ordered Hf₀.₇₅Ti₀.₂₅NBr (space group #6) was studied in rVV10, where its electron effective mass equals 1.28 electron masses.
AuCd-type MoPt (+1% uniaxial strain along [001]) was studied in DFT-PBEsol, where its volume equals 15.0 Å³ per atom.
Within optB86b-vdW+SOC, NbVCo₂Sb₂ (space group #115) is found to have a magnetic moment of 0.33 μB per atom.
Cu₂ZnSiS₂Te₂ (space group #5) (+0.75% biaxial strain in the (001) plane) was studied in DFT-HSE06, where its lattice constant a equals 12.58 Å, its lattice constant b equals 5.670 Å, its lattice constant c equals 5.563 Å, its density equals 4.999 g/cm³, its mean distance to the nearest neighbour equals 2.330 Å and its shortest distance from Si to its first shell of neighbours equals 2.172 Å.